## AgAu2InSb2 (P-4m2)
GGA-PBEsol results
incompressibility: 88 GPa

## Y6HgIn5 (Cmmm)
MACE-MPA-0 (machine-learned potential) results
incompressibility: 60 GPa

## Fe5Ge (P4/mmm, no. 123)
GGA-PBEsol results
remark: doubtful: it relaxed to a cell whose proportions differ from the given one's by over 8%
incompressibility: 193 GPa

## IrPt5 (C2/m, no. 12), at 16 GPa
r²SCAN results
incompressibility: 371 GPa

## Zn3Hg2Se5 (R3m, no. 160)
Stillinger-Weber (force field) results
incompressibility: 61 GPa

## NbMnGa (I4mm, no. 107)
MACE-MPA-0 (machine-learned potential) results
incompressibility: 134 GPa

## CaCo2O3 (Cmmm, no. 65)
PET-OMat-S (machine-learned potential) results
incompressibility: 91 GPa

## CsIF6 (R-3m, no. 166)
PET-MAD-S 1.6 (machine-learned potential) results
incompressibility: 13 GPa